Computed values

Crystal; Space group; Case; Method; Remark; Result
orthorhombic AgAuSn₂; Pnnm; -; SevenNet-l3i5 (machine-learned potential); -; volume 23.8 Å³ per atom
tetragonal CaMgSb; I4/mmm; (100)-oriented surface, 6.6 Å thick layer; HISS; doubtful; work function 3.63 eV